DFT results

crystal & space group & case & lab value & method & remark & result \\
\hline
TaSnSe4 & P2/m & sheet, 1 layer & - & LDA & doubtful: it includes the strain energy of another functional's geometry & E$_f$ -0.46 eV atom⁻¹ \\
L12 FePd$_3$ & - & (111) facet, d$_{slab}$ = 8.8 Å & - & PBE & doubtful: it includes the strain energy of another functional's geometry & surface energy per unit area 1.37 J m-2 \\
InSb & - & (110) facet, d$_{slab}$ = 11.7 Å & bulk InSb (zincblende, F-43m): band gap 0.17 eV (300 K) & PBEsol & - & calculated band-gap energy 0.58 eV \\
Hf$_3$S$_6$Se$_4$Ta$_2$ & P3m1, trigonal & arsenic on the selenium site (site 4 of 4), 1 in every 12 substituted & - & PBE+D3(BJ) & - & lattice constant a 3.527 Å; c-axis length 29.43 Å; average bond length at the dopant site (3 nearest neighbors) 2.673 Å; ΔV/V (per-atom volumes) -0.654 % \\
AgCdSb & F-43m, cubic & (110) facet, d$_{slab}$ = 6.9 Å & - & PBEsol & - & mean nearest-neighbour distance 2.767 Å; separation of the film's two opposite outermost atomic planes 5.021 Å; closest atom–atom distance 2.703 Å \\
ordered Rb$_{0.5}$K$_{0.5}$Cl & P4/mmm, tetragonal & (110) facet, d$_{slab}$ = 12.5 Å & - & HSEsol & - & conduction band minimum below the vacuum level 0.92 eV \\
trigonal Se & P3121 & P substituting for Se, 1 in 27 & - & PBE & doubtful: the k-mesh, or the interpolation on it, may be too coarse & c-axis length 5.047 Å; ΔV/V (per-atom volumes) -3.752 % \\
Ga5AsSb4 & Cm & (010) surface, 6.4 Å film & - & LDA & doubtful: it includes the strain energy of another functional's geometry & surface energy per unit area 0.70 J m-2 \\
ordered Sc$_{0.5}$Al$_{0.5}$N & P4/mmm, tetragonal & (110) facet, d$_{slab}$ = 4.3 Å & - & PBEsol & - & E$_{vac}$ − E$_{VBM}$ 3.61 eV \\
ordered In$_{0.75}$Al$_{0.25}$P & Cm, monoclinic & (010) facet, d$_{slab}$ = 4.1 Å & - & revPBE & - & conduction band minimum below the vacuum level 3.35 eV \\
HgN$_2$Si & R3m, rhombohedral & neutral hydrogen interstitial defect, 28-atom host supercell & - & PBE & doubtful: the average over energy may be far from the value at the Fermi level itself, and can even change the other way & density of states within about 0.4 eV of the Fermi energy 0.114 states/eV per atom \\
BrMg$_2$P & Cm, monoclinic & at a (11-20) biaxial strain of -3%, indices referred to the ordered structure's axes & - & WC & - & calculated widest DOS gap near the Fermi level E$_F$ 0.211 eV; calculated ε(lowest unoccupied) − ε(highest occupied) 0.211 eV \\
Au$_2$Sc & I4/mmm, tetragonal & (100) facet, d$_{slab}$ = 5.3 Å & - & PBEsol & - & mean nearest-neighbour distance 2.792 Å; separation of the film's two opposite outermost atomic planes 3.386 Å; closest atom–atom distance 2.788 Å \\
bcc Fe & Im-3m, cubic & (001) facet, d$_{slab}$ = 9.9 Å & - & PBE & - & net magnetic moment μ 2.53 Bohr magnetons per atom \\
InMo$_7$ & Im-3m, cubic & - & - & PBE & - & maximum zone-centre vibrational frequency of the computational cell 282.1 cm-1; alloy formation energy referenced to the Im-3m phases of molybdenum and indium 237.9 meV/atom \\
O$_3$Sc$_2$ & Pbcn, orthorhombic & - & O3Sc2 (Ia-3): formation enthalpy -455.6 kcal/mol (298 K) & r²SCAN & - & E$_f$ -3.82 eV atom⁻¹ \\
CHfMoN & P3m1, trigonal & (11-20) facet, d$_{slab}$ = 9.0 Å & - & PBEsol & - & density of states within about 0.2 eV of the Fermi energy 0.590 states/eV per atom \\
zinc-blende GaN & - & (110) facet, d$_{slab}$ = 14.6 Å & GaN (P63mc): electron affinity 4.1 eV & HSE06@PBE & - & conduction band minimum below the vacuum level 3.83 eV \\
InO$_3$Sc & R3c, rhombohedral & (11-20) facet, d$_{slab}$ = 10.9 Å & - & PBE & - & surface energy per unit area 1.25 J m-2 \\
NiRu & R-3m, rhombohedral & neutral antisite nickel on the ruthenium sublattice, 32-atom host supercell & - & vdW-DF-cx & - & density of states within about 0.4 eV of the Fermi energy 1.504 states/eV per atom \\
Li2AgAlN2 & Pmn21 & (100) surface, 6.4 Å film & - & PET-OMat-S (machine-learned potential) & doubtful: the cells may differ in a second way, such as a distortion that only some of them made, so their differences needn't come from the stated change & surface energy per unit area 0.56 J m-2 \\
BiI$_6$Sb & - & sheet & - & LDA & doubtful: the cell and its end members may not have kept one structure & mixing energy relative to isostructural BiI$_3$ and SbI$_3$ sheets 0.272 meV/atom \\
InGaAlP3 & P3m1 & (11-20) surface, 4.0 Å film & - & r²SCAN & - & E$_{vac}$ − E$_{VBM}$ 5.94 eV \\
Ga2Al2P3As & Cm & (010) surface, 9.8 Å film & - & PBE & - & conduction band minimum below the vacuum level 4.43 eV \\
ordered Mg$_{0.25}$Cd$_{0.75}$F$_2$ & Pm-3m, cubic & - & - & PBEsol & - & static dielectric constant κ 9.4 \\
Pb$_3$S$_2$Se & C2/m, monoclinic & (100) facet, d$_{slab}$ = 12.9 Å & - & PBE & - & surface energy per unit area 0.26 J m-2 \\
PdSe & P-3m1 & neutral Se-on-Pd antisite, 36-atom cell & - & r²SCAN & - & mean radial displacement of the defect's first coordination shell (positive outward) 0.061 Å; largest host-atom relaxation distance 0.094 Å \\
ordered As$_2$S$_{1.5}$Se$_{1.5}$ & - & neutral selenium vacancy (site 3 of 3) in a sheet, 30-atom host supercell & - & PBE+D3(BJ) & doubtful & E$_{vac}$ − E$_{VBM}$ 5.22 eV \\
rhombohedral Bi2Se3 & R-3m & sheet, 1 layer & - & HSE06@PBE & - & E$_{vac}$ − E$_{VBM}$ 6.27 eV \\
NiCu & P-6m2 & (11-20) surface, 8.6 Å film & - & PBEsol & - & work function 4.67 eV \\
Co$_2$Ni$_2$Si$_5$Zr$_3$ & Pmm2, orthorhombic & ruthenium on the cobalt site (next to 6 Si and 2 Zr), 1 in every 4 substituted & - & RPBE & doubtful: it includes the strain energy of another functional's geometry & energy of substitution -0.14 eV \\
AsGa & - & (110) facet, d$_{slab}$ = 4.1 Å & electron affinity 4.07 eV (single crystal, (110) face, photoelectric threshold minus gap) & HSE06@PBE & - & conduction band minimum below the vacuum level 3.51 eV \\